Simulation summary

| crystal | space group | system | functional | result |
|---|---|---|---|---|
| Al2NP | Pmc2_1, No. 26 | with the lattice vectors of Ga2NP | PBEsol | mean distance to the nearest neighbour 2.050 Å; mean distance from the Al site to its 2 nearest neighbours 1.970 Å |
| LaVO4 (lanthanum vanadate) | I4_1/amd, No. 141 | with the lattice vectors of LuVO4 | PBEsol | mean distance to the nearest neighbour 1.770 Å; mean distance from the La site to its 8 nearest neighbours 2.342 Å |
| GaBNAs | P-6m2, No. 187 | under biaxial strain of +1% in the (0001) plane, other dimensions fixed | PBE+D3(BJ) | mean distance to the nearest neighbour 1.921 Å; shortest distance from N to its first shell of neighbours 1.921 Å; longest distance from N to its first shell of neighbours 1.921 Å |
| half-Heusler ScNiSb | - | uniaxially strained by +2.4% along [001], zero transverse strain | PBEsol | mean distance to the nearest neighbour 2.635 Å; shortest distance from Sb to its first shell of neighbours 2.635 Å; longest distance from Sb to its first shell of neighbours 2.635 Å |